First-principles data

initially bare rutile-phase TiO$_2$(110) with O replaced by Br (2 Br per O) at an areal density of 2.6 O nm⁻², reaction O(surface) + Br2(g) → 2 Br(surface) + 1/2 O2(g), 1.15 nm² surface cell
functional: rev-vdW-DF2//r2SCAN+rVV10
remark: not checked against measurements; a rebuilt layer, which a real surface needn't reach; sensitive to the slab's thickness
mean reaction energy (from zero up to this coverage): 0.64 eV